First-principles data

At the rev-vdW-DF2 level, the reaction Mo(CH2CHCH2)Cp(CO)2* + O* → Mo(cyclo[CCHCHCHCH])(CH2CHCH2)(CO)2* + OH* on Mo(321) (remark: this method missed its lab check; the barrier may be far too high, as the path may not begin at the reactant's lowest pose) shows an activation barrier with respect to the separately adsorbed reactants of 3.15 eV.

At the rev-vdW-DF2//r2SCAN+rVV10 level, the reaction O-H* + RuCp2 → O-Ru(C5H5)* + CpH (RuCp2 = bis(cyclopentadienyl)ruthenium) at a full inhibitor layer of bis(dimethylamino)dimethylsilane (bound by SiMe2(NMe2)2 + H* → SiC4H12N* + C2H7N; 2.1 per nm²) on a-SiO₂ with a surface OH coverage of 4.1 per nm² (supercell area of 1.45 nm²) (remark: not checked against measurements; one patch of a glass that a learned potential made; the slab has a lower form) shows a reaction energy to the adsorbed products, relative to the separated reactants of 1.21 eV.

According to HSE06+D3(BJ)//r2SCAN+rVV10, a 6-atom Pt cluster on the bare α-Al₂O₃(0001) surface (lowest total energy among the structures sampled, no cluster-surface reaction) (remark: the same calculation in r2SCAN+rVV10 missed its lab check; the flat form may be barely stable, or a saddle; the flat form isn't level) has a cluster binding energy per atom vs. separated adatoms on the surface (positive = bound) of 1.72 eV, an energy released per atom on forming the adsorbed cluster from free gas-phase atoms (positive if exothermic) of 3.96 eV and an energy to split into supported clusters of 4 and 2 atoms of 2.87 eV.

At the rev-vdW-DF2 level, N(CH₃)₂ adlayer on Si-terminated C54-TiSi₂(111) (A = 1.36 nm²) shows a Φ at 0.7 adsorbates per nm² of 4.23 eV, a mean Bader partial charge summed over each adsorbate, at 0.7 adsorbates per square nanometer of -0.75 e, a Φ at 2.2 adsorbates per nm² of 3.50 eV, a mean Bader partial charge summed over each adsorbate, at 2.2 adsorbates per square nanometer of -0.77 e, a Φ at 2.9 adsorbates per nm² of 3.40 eV and a mean Bader partial charge summed over each adsorbate, at 2.9 adsorbates per square nanometer of -0.77 e.

According to r2SCAN + Landauer transport, Cl substituting for Al at the (101)[010] symmetric tilt grain boundary in θ-CuAl2 (4.34 solute atoms per nm²) (remark: this method missed its lab check on pure metals' clean boundaries; a lower structure of the clean boundary exists; may not be converged) has an impurity-induced excess boundary resistance (resistance × area) of 0.373 fΩ m², an areal resistance of 1.04 fΩ m², a mean electron reflection probability of 50.4 % and a Landauer conductance per unit area of 0.4843 ×10¹⁵ S/m².

According to PBE0-D3(BJ)/SMD//B3LYP-D4 with no outer waters, the ligand-exchange equilibrium [Ge(H₂PO₄)(OH)₃(H₂O)] + H₃PO₄ ⇌ [Ge(H₂PO₄)₂(OH)₂(H₂O)] + H₂O in water (ligand, in any protonation state: phosphate) (remark: not checked against measurements, and ωB97M-V/SMD's mean absolute error on binding constants is 8.1 log units) has a logarithmic equilibrium constant log K at 25 °C of 1.4.

According to optB88-vdW//r2SCAN+rVV10, the reaction MoCl5 → MoCl4* + Cl* at a full inhibitor layer of acetic acid (bound by AcOH → C2H3O2* + ½ H2; 7.4 per nm²), less one molecule per cell, on clean (110) facet of W (supercell area of 1.48 nm²) (remark: not checked against measurements; the adsorbed precursor is ionized, so this holds only at about one per cell; the inhibitors move aside, over an unknown barrier) has a surface reaction barrier starting from the adsorbed state of 1.32 eV.

At the optB88-vdW//r2SCAN+rVV10 level, the reaction O-H* + HfCp(NMe2)3 → O-Hf(C5H5)(NMe2)2* + HNMe2 (HfCp(NMe2)3 = (cyclopentadienyl)tris(dimethylamido)hafnium) on a-TiO₂ with a surface OH coverage of 4.1 per nm² (supercell area of 1.46 nm²) (remark: not checked against measurements; one patch of a glass that a learned potential made) shows a reaction energy to the adsorbed products, relative to the separated reactants of -3.35 eV, a net reaction energy with reactants and products at infinite separation of -1.82 eV and a reaction energy for desorption of the gaseous product of 1.52 eV.